First-principles data

Ag2AuF6 (C2/c) by DFT (r2SCAN) => plasma frequency 1.62 eV, rms Fermi velocity 3.38 ×10⁵ m/s, resistivity times mean free path 63.6 ×10⁻¹⁶ Ω m², lowest plasma frequency 0.04 eV, highest plasma frequency 2.79 eV, resistivity times mean free path along best axis 21.2 ×10⁻¹⁶ Ω m²
MgIr6Al5 (Immm) by DFT (r2SCAN) => plasma frequency 5.30 eV, rms Fermi velocity 11.8 ×10⁵ m/s, resistivity times mean free path 21.6 ×10⁻¹⁶ Ω m², lowest plasma frequency 5.18 eV, highest plasma frequency 5.38 eV, resistivity times mean free path along best axis 20.6 ×10⁻¹⁶ Ω m²
La8Ir2Pt3 (C2/m) by DFT (r2SCAN) => plasma frequency 2.35 eV, rms Fermi velocity 2.95 ×10⁵ m/s, resistivity times mean free path 28.3 ×10⁻¹⁶ Ω m², lowest plasma frequency 2.26 eV, highest plasma frequency 2.49 eV, resistivity times mean free path along best axis 25.0 ×10⁻¹⁶ Ω m²
BaRuAl3 (Pm-3m) by DFT (r2SCAN) => plasma frequency 3.04 eV, rms Fermi velocity 4.63 ×10⁵ m/s, resistivity times mean free path 25.5 ×10⁻¹⁶ Ω m²
FeNi3 (Pmmm) by DFT (r2SCAN) => plasma frequency 6.68 eV, rms Fermi velocity 4.99 ×10⁵ m/s, resistivity times mean free path 7.24 ×10⁻¹⁶ Ω m², lowest plasma frequency 6.19 eV, highest plasma frequency 7.55 eV, resistivity times mean free path along best axis 4.61 ×10⁻¹⁶ Ω m²
Ba2Mg6Au3 (P-62m) by DFT (r2SCAN) => plasma frequency 3.77 eV, rms Fermi velocity 5.19 ×10⁵ m/s, resistivity times mean free path 19.5 ×10⁻¹⁶ Ω m², lowest plasma frequency 3.32 eV, highest plasma frequency 4.53 eV, resistivity times mean free path along best axis 13.8 ×10⁻¹⁶ Ω m²
Zr2BiSb2 (P4/mbm) by DFT (r2SCAN) => plasma frequency 2.99 eV, rms Fermi velocity 4.18 ×10⁵ m/s, resistivity times mean free path 25.2 ×10⁻¹⁶ Ω m², lowest plasma frequency 2.81 eV, highest plasma frequency 3.31 eV, resistivity times mean free path along best axis 21.6 ×10⁻¹⁶ Ω m²
Sc2C (R-3m) by DFT (r2SCAN) => plasma frequency 2.27 eV, rms Fermi velocity 2.50 ×10⁵ m/s, resistivity times mean free path 25.2 ×10⁻¹⁶ Ω m², lowest plasma frequency 1.01 eV, highest plasma frequency 2.68 eV, resistivity times mean free path along best axis 18.1 ×10⁻¹⁶ Ω m²